LDA gives TaWMo2(010) surface in Cmm2 (9.1 Å slab) a density of states within about 0.2 eV of the Fermi energy of 0.813 states/eV per atom.
GGA-PBE gives a sheet of NbMoSe4 in Cm (1 layer) a density of states within about 0.2 eV of the Fermi energy of 0.655 states/eV per atom.